Calculated properties

With PET-OMAD-S (machine-learned potential), we obtain for the (11-20) surface of SrPbCl4 in R-3m (5.0 Å film) a surface energy per unit area of 0.17 J m-2.